r2SCAN+D4 run on Ta4AlSe9 (P3m1) finished: G = 13 GPa, E-modulus = 33 GPa
r2SCAN run on Na2CrO4 (sodium chromate) (Fddd) finished: G = 19 GPa, E-modulus = 50 GPa